{"compound": "α-Ga2O3", "system": "As on the O site", "method": "DFT-r2SCAN", "Q_Bader(As), q = +7 [e]": 2.86}
{"compound": "non-crystalline HfO2 carrying 6.7 fluorine atoms per nm² of surface", "system": "O atom (bonded to C, and to Hf of the surface) of intact adsorbed Mo(CO)6, surface coverage 0.84 nm⁻²", "method": "HSE06 ΔSCF on r2SCAN+rVV10 geometries", "remark": "its lab check passed, but had no case like this; one small patch, and a learned potential made the glass; the surface is metastable, as it has a lower form", "O 1s core-level binding energy (CLBE, from the surface's pre-adsorption vacuum level, aligned to one measured peak) [eV]": 539.76, "O 1s core-level shift with respect to the substrate line [eV]": 4.14}
{"compound": "CH2 adsorbed on Ru(0001) precovered with 1.3 cod per nm²", "system": "1.59 nm² cell, cod: 1,5-cyclooctadiene", "method": "optB88-vdW//rev-vdW-DF2", "remark": "the same calculation in rev-vdW-DF2 missed its lab check on clean surfaces", "energy of formation from CH4(g) and H2(g) [eV]": 0.55}
{"compound": "TiB2", "space_group": "P6/mmm", "system": "Zr migration by the vacancy mechanism, on Ti's site, paired with a vacancy of Ti", "method": "optB86b-vdW on r2SCAN geometries", "remark": "the same calculation in r2SCAN missed its lab check; may not be converged with the cell's size", "E_a for diffusion at constant c_v [eV]": 6.23}
{"compound": "reaction Ir(MeCp)(chd)* → Ir(cyclo[C(CH2)CHCHCHCH])(chd)* + H* on Ir(211) precovered with 7.7 CO per nm²", "system": "1.82 nm² cell, chd: 1,3-cyclohexadiene", "method": "harmonic transition-state theory on r2SCAN+rVV10//rev-vdW-DF2", "remark": "the same calculation in rev-vdW-DF2 missed its lab check on clean surfaces' barriers; any barrier to entering the layer is left out; may be too fast, as any rise to the separated fragments isn't counted", "log10 of the unblocked reaction probability per gas-surface encounter at 300 °C (no blocking by the layer)": 0.0}
{"compound": "cubic Y2O3", "space_group": "Ia-3, No. 206", "system": "Zr on the Y site paired with Hf on the Y site, charge 0, on the Y site with 6 O at 2.25 to 2.33 Å, atom: Hf with 6 O at 2.02 to 2.21 Å, part of the defect", "method": "DFT-r2SCAN", "ground-state partial charge on hafnium from Bader analysis [e]": 2.59}
{"compound": "amorphous In-Ga-Zn oxide (In:Ga:Zn = 3:1:1)", "system": "In atom (bonded to 5 O; 3.70 Å from the defect) at interstitial H (charge -1; as H on metal; nearest metals Zn at 1.6 Å, In at 1.9 Å, In at 2.3 Å, Zn at 3.0 Å and Zn at 3.5 Å)", "method": "HSE06 on r2SCAN geometries", "remark": "such values missed their lab check, which had only other elements; a learned potential made the glass; usually not the lowest form at this charge", "¹¹⁵In quadrupole coupling C_Q (eQV_zz/h) [MHz]": 307}
{"compound": "alpha-BeO", "system": "Be monovacancy paired with B on the Be site, charge -1, Cs symmetry, local vibrational mode: the only one, mainly a stretch of O-B", "method": "PBEsol at r2SCAN's lattice", "remark": "its lab check passed, but had no case like this; may lie within the host's longitudinal optical band", "ω_harm [1/cm]": 1130}
{"compound": "Cu", "space_group": "Fm-3m", "system": "adsorbed atomic B on the (111) surface, unreconstructed, with the B step (close-packed, with a triangular microfacet), on the vicinal (332) surface with terraces 11.7 Å wide, one B per 7.6 Å of step, with B at the step, bonded to 1 Cu of the step's foot, 2 Cu of the step's edge and 2 Cu of the terrace", "method": "DFT-PBEsol", "remark": "not checked against measurements", "E − E(most stable terrace site) [eV]": -0.91}
{"compound": "a-InGaZnO4 at a surface coverage of 6.9 OH/nm²", "system": "reaction O-H* + O-TaCl4* → (O)2TaCl3* + HCl (later ligand exchange; following O-H* + TaCl5 → O-TaCl4* + HCl; the grafted Ta is bonded to one O and one OH of the surface), A_cell = 1.16 nm²", "method": "r2SCAN+rVV10", "remark": "this method missed its lab check on barriers; a lower path may exist; one patch of a glass that a learned potential made", "E_a [eV]": 0.82, "reverse activation energy relative to the adsorbed products [eV]": 0.09, "largest energy rise from any state to any later state along the reaction coordinate, including product desorption [eV]": 0.95}
{"compound": "SiHI2* dissociation into SiI2* and H* on Si-terminated Mo3Si(110) with 5.9 preadsorbed O atoms per nm²", "system": "slab cell with a surface area of 1.35 nm²", "method": "harmonic transition-state theory on optB88-vdW//rev-vdW-DF2", "remark": "the same calculation in rev-vdW-DF2 missed its lab check on clean surfaces' barriers; the layer rearranges into a higher form than its reference, and a lower one may exist; an adsorbed state may be short-lived", "log10 of the reverse rate constant in s⁻¹ at 300 °C, per site at unit coverages": 9.0}
{"compound": "O vacancy near the interface of SiO2 on 4H-SiC, polar (0001)/(000-1) faces", "system": "5.2 Å into the amorphous SiO2 from interface 1, the Si face, (0001), of 4H-SiC against SiO2, total charge 0, reaction: Si-Si + NH3 → Si-NH2 + H-Si", "method": "HISS", "remark": "one path at one site in one model; an end point may not be fully relaxed; not checked against measurements", "TS energy referenced to the separated reactants, neutral site and gas-phase NH3 [eV]": 0.92, "formation energy of the final state from the neutral site and gas-phase NH3 [eV]": -1.63}
{"compound": "ZrCl4 on the bare niobium (110) surface", "system": "molecular adsorption, coverage 0.81 nm⁻²", "method": "r2SCAN+rVV10", "remark": "partly dissociated, with a bond stretched by over 18%", "shortest Zr(adsorbate)-Nb(surface) bond length [Å]": 2.38, "shortest Cl(adsorbate)-Nb(surface) bond length [Å]": 2.56, "largest change in Zr–Cl bond distance upon adsorption [Å]": 0.503}
{"compound": "a-InGaZnO (In:Ga:Zn = 5:1:3)", "system": "O atom (neighbours Ga at 1.89 Å (which has 5 O), In at 2.11 Å (4 O), In at 2.42 Å (6 O), In at 2.61 Å (6 O); 2.82 Å from the defect) at an O vacancy with one H 2.5 Å away (charge -1; as H on metal; the missing O was bonded to 2 In, 1 Ga and 1 Zn; the metals nearest to the vacant site are In at 1.8 Å, In at 1.9 Å, In at 2.7 Å, In at 3.3 Å and Ga at 3.6 Å)", "method": "r2SCAN ΔSCF", "remark": "not checked against measurements; a learned potential made the glass; it may ionize in a larger cell; metals trap two of the electrons, and in HSE06 such forms are almost never as stable as charge +1; without the cell's charged background, about 0.2 eV higher per unit of positive charge", "XPS chemical shift ΔE_b of the O 1s level relative to its mean in the defect-free film [eV]": -1.11}
{"compound": "formation of the TiCl2(NSi2H6)⁺/Cl⁻ ion pair (cation rearranged) in electron collisions with free TiCl3(NSi2H6) molecules", "method": "CCSD(T)//ωB97X-D3(BJ)", "remark": "not checked against measurements; some of this molecule's thresholds have a large triples correction", "thermochemical threshold E_th(0 K) [eV]": 7.87}
{"compound": "polar orthorhombic (Pca21) HfO2 with Mg on 6.25% of the cation sites and compensating vacancies on 3.12% of the O sites", "system": "(111) film at 0% biaxial strain, one quasi-random Hf30Mg2O62 cell, uniform polarization reversal with oxygen crossing the cation planes, through Pbcm", "method": "DFT (LDA)", "remark": "the same calculation in r2SCAN+rVV10 missed its lab check; real films switch at far lower fields", "intrinsic switching field from the maximum slope of the energy path, forward [MV/cm]": 22.2, "backward intrinsic coercive field (maximum-slope estimate from the switching path) [MV/cm]": 18.4}